Calculated properties

BK3P2 [C2/c] | Boltzmann equation in r2SCAN | r2SCAN BTE coherent share of κ_lat at 300 K: 27.26 % | highest-to-lowest directional ratio of lattice thermal conductivity κ_l at 300 K obtained by solving the BTE with r2SCAN force constants: 1.60 | lattice contribution to the thermal conductivity along the least conducting axis at 300 K, calculated by solving the BTE with the r²SCAN functional: 0.74 W/(m K) | average relative linewidth ⟨Γ/ω⟩ at 300 K from the r2SCAN phonon Boltzmann equation: 5.57 % | isotropic average of the lattice thermal conductivity at 300 K at the r2SCAN level: 0.947 W/(m K)
Cu5Ga3Sc2 [Cmc21] | r2SCAN | volume per atom: 14.6 Å³ per atom
InO9Ta3 [P21/m] | DD-r2SCANH with spin-orbit coupling | theoretical energy gap: 5.12 eV
Ge2MnSe4 [Pnma], (100) face | r2SCAN | γ_surf: 0.09 J m⁻²
MoPt4 [I4/m] | r2SCAN | volumetric mass density: 19.16 g/cm3 | signed distance to the hull of all other phases (positive above): -8 meV per atom | E_coh per atom: 5.95 eV per atom | density of states at the Fermi level: 0.82 per eV per atom
Hf5Ge3N [P63/mcm], (10-10) surface | r2SCAN | work function Φ: 4.34 eV
CuIn2PS2 [I-4m2] | Boltzmann equation in the hybrid HSE06 | HSE06 BTE fraction of phonon thermal conductivity arising from intermode tunneling at 300 K: 1.13 % | ratio of maximum to minimum directional lattice thermal conductivity at 300 K from the Boltzmann transport equation with HSE06: 1.22 | lowest principal lattice thermal conductivity (LTC) at 300 K from an HSE06 phonon BTE calculation: 7.30 W/(m K) | average phonon linewidth-to-frequency ratio at 300 K from the Boltzmann transport equation with HSE06: 2.32 % | average lattice thermal conductivity at 300 K (HSE06): 8.39 W/(m K)
MgZr2 [R-3m], (10-14) surface | r2SCAN+rVV10 | work function Φ: 3.86 eV